{"formula": "sublimation Cu4(hmds)4(s) → Cu4(hmds)4(g)", "case": "P2/c phase, molecular solid, 2 formula units in each primitive cell", "xc": "PBE0-D4//rev-vdW-DF2", "remark": "the same calculation in rev-vdW-DF2 missed its lab check on differences between like compounds", "sublimation energy at 0 K without ZPE [kJ/mol]": 158.1, "molar enthalpy of sublimation at T = 298 K, taken as the electronic sublimation energy minus 2RT [kJ/mol]": 153.2, "dispersion component (D4) of the static energy of sublimation [kJ/mol]": 194.2}
{"formula": "BPSG (Si28B6P4O75 model, Si:B:P = 14:3:2)", "case": "one CO2 molecule, at one cell's bottleneck, in a ring of 5 Si, 1 B, 1 P and 7 O atoms, centred 2.19 Å from the nearest atom of the undisturbed glass, closest contact O to B 2.41 Å, at the transition state", "xc": "r2SCAN+rVV10", "remark": "the glass is a bond-switching model", "highest harmonic normal-mode frequency of the gas species with the glass network fixed [1/cm]": 2410, "2nd largest harmonic wavenumber of the guest species with the host immobilized [1/cm]": 1350, "3rd highest guest harmonic frequency in the frozen-host approximation [1/cm]": 630, "4th highest harmonic frequency from the guest-only partial Hessian [1/cm]": 630, "5th highest harmonic frequency from the guest-only partial Hessian [1/cm]": 260, "6th highest harmonic frequency from the guest-only partial Hessian [1/cm]": 190}
{"formula": "the reaction cyclo[CH(SiCl2)CHCHCHCH]* → cyclo[CH(SiCl)CHCHCHCH]* + Cl* on Co/Si-terminated CoSi2(110)", "xc": "RPBE//rev-vdW-DF2", "remark": "not checked against measurements", "reaction energy relative to isolated adsorbed species, without coadsorbate interactions [eV]": 0.23}
{"formula": "W(100) without adsorbates", "case": "one impact of a neutral 8 eV He atom, normally incident, aimed 1.21 Å from one top-layer W atom and 1.58 Å from another, substrate temperature 0 K, depths relative to the highest substrate atom, negative above it", "xc": "r2SCAN molecular dynamics", "remark": "one trajectory, not a mean", "E_kin of the projectile at 0.7 fs [eV]": 7.95, "E_kin of the projectile at 4 fs [eV]": 7.81, "E_kin of the projectile at 7.4 fs [eV]": 7.44, "E_kin of the projectile at 10.9 fs [eV]": 6.38, "E_kin of the projectile at 16.1 fs [eV]": 2.10, "E_kin of the projectile at 20.4 fs [eV]": 0.46}
{"formula": "disordered RuO2 layer on Ru(0001), with 3.8 OH per nm² (a model of ruthenium's native oxide)", "case": "reaction O-H* + MoF6 → O-MoF5* + HF, 1.57 nm² cell", "xc": "optB88-vdW//r2SCAN+rVV10", "remark": "r2SCAN+rVV10 missed its lab check on barriers; a higher saddle may lie on the way; a structure isn't fully relaxed; its electronic state is in doubt; one patch of a glass that a learned potential made; the reference surface relaxed to a lower form", "activation energy Ea referenced to the adsorbed state [eV]": 0.42, "ΔETS (vs. separated reactants) [eV]": -0.93}
{"formula": "the (11-24)[1-100] symmetric tilt grain boundary in hcp Os", "xc": "RPBE", "remark": "not checked against measurements", "work of separation [J/m2]": 5.03}
{"formula": "CO adsorbed on amorphous SiO2 with 2.1 OSiMe3 and 2.1 OH per nm²", "case": "coverage 0.69 per nm², reacted: C2H3O (with CH3 from the surface, on Si)", "xc": "r2SCAN+rVV10", "remark": "not checked against measurements; one small patch, and a learned potential made the glass; the surface is metastable, as it has a lower form; other products may be lower", "reactive adsorption energy relative to the gas-phase molecule (negative = exothermic) [eV]": -0.25}
{"formula": "InGaZnO4 in the amorphous phase", "case": "In atom (bonded to 5 O; 1.90 Å from the defect) at an O vacancy (charge +2; the missing O was bonded to 2 In and 1 Zn; nearest metals In at 1.9 Å, In at 2.3 Å, Zn at 2.4 Å, Ga at 3.4 Å and Ga at 3.5 Å)", "xc": "HSE06 on r2SCAN geometries", "remark": "such values missed their lab check, which had only other elements; a learned potential made the glass; includes a lasting rearrangement of the glass", "¹¹⁵In quadrupolar coupling constant C_Q [MHz]": -395}
{"formula": "the reaction Ti(N(CH3)2)4* + H* → Ti(N(CH3)2)3* + HN(CH3)2* on Si-terminated TiSi(210) (axes b < c < a)", "xc": "optB88-vdW//rev-vdW-DF2", "remark": "this method puts whole depositions too far uphill", "reaction energy relative to isolated adsorbed species, without coadsorbate interactions [eV]": -1.16}
{"formula": "monoclinic HfO2", "case": "titanium atom occupying a hafnium lattice site, charge -1, spin 1/2, about C1 symmetry, nucleus: Hf with 7 O at 2.05 to 2.26 Å, 3.4 Å from the atom with the most spin", "xc": "hybrid DFT (HSE06)", "local spin population from Voronoi analysis [electrons]": 0.003, "integrated d spin density inside the atomic PAW sphere [electrons]": 0.002}
{"formula": "gaseous Zn(dmae)2", "case": "name: bis(2-dimethylaminoethoxo)zinc", "xc": "ωB97M-V without VV10//ωB97X-D3(BJ)", "remark": "not checked against measurements", "α_iso (static, electronic) [Å³]": 21.4}
{"formula": "gas-phase dissociative ionization e⁻ + SnCl2(NEt2) → SnCl2 + NEt2⁺ (rearranged) + 2 e⁻", "xc": "r2SCAN-D4//ωB97X-D3(BJ)", "remark": "not checked against measurements", "thermodynamic energy threshold E_thr at 0 K [eV]": 6.34}
{"formula": "bare Si(100) slab with p(2×2) dimer buckling", "case": "N atom (in N2, which has no bond to the surface; bonded to N; one of 2 alike) of reacted N2O (split into N2 (with no bond to the surface) and O (on Si)), adsorbed at a surface density of 0.85 × 10¹⁴ per cm²", "xc": "r2SCAN ΔSCF on r2SCAN+rVV10 geometries", "remark": "other products may be lower; less sure, as electrons probably drifted into a level that the hole pulls down; a charge-transfer final state, so the main line may lie higher", "binding energy Eb of the nitrogen 1s level with respect to the vacuum level of the surface without adsorbates (calibrated to one measured line) [eV]": 405.99}
{"formula": "Ge-O bond breaking by H2O in the water-solvated Ge(OGeH3)(OH)2-OGeH3 cluster model of GeO2", "case": "3 additional explicit water molecules, pure water, associative mechanism", "xc": "PBE0-D3(BJ)/SMD//B3LYP-D4", "remark": "this method missed its lab check", "free energy of activation ΔG_act (25 °C, max. rise from reactants or any prior minimum) [kJ/mol]": 61.0, "log10 k (Eyring, per bond, k in s⁻¹, 25 °C, pure water)": 2.1}
{"formula": "acid dissociation equilibrium [Fe(C3H4N2)(H2O)5]³⁺ ⇌ [Fe(C3H4N2)(OH)(H2O)4]²⁺ + H⁺ in water", "case": "ligand, in any protonation state: pyrazole", "xc": "r2SCAN-D4/SMD//B3LYP-D4 with 12 explicit outer waters", "remark": "the same calculation in ωB97M-V/SMD missed its lab check; the method's mean absolute error on like measurements is 2.6 log units", "pKa (25 °C)": 0.1}
{"formula": "an extra Au atom in amorphous Zr61Ni39", "case": "relaxed from the largest voids, mean over sites", "xc": "DFT (r2SCAN)", "remark": "a learned potential made the glass", "Bader effective charge of Au at its stable site, positive for electron loss [e]": -1.71, "volume assigned to gold at rest by Bader partitioning of the charge density [Å³]": 25.7, "magnetic moment of Au at rest [μ_B]": 0.0, "distance from Au to its nearest neighbor at rest [Å]": 2.66}